Simulation summary

ordered Sc₀.₅In₀.₅N in R3̄m (biaxially strained by -0.5% in the (0001) plane) was studied in DFT (PBE), where its unit cell dimension a equals 3.256 Å, its cell length c equals 31.87 Å, its ρ equals 6.397 g/cm^3, its average nearest-neighbor distance equals 2.287 Å, its shortest Sc–neighbor distance in the first coordination shell equals 2.255 Å and its largest Sc–ligand distance in the first coordination shell equals 2.286 Å.
GaAl₅As₆ in Pmm2 was studied in DFT (PBEsol), where its unit cell dimension a equals 4.017 Å, its lattice parameter b equals 12.06 Å, its cell length c equals 5.672 Å, its ρ equals 3.953 g/cm^3 and its average nearest-neighbor distance equals 2.458 Å.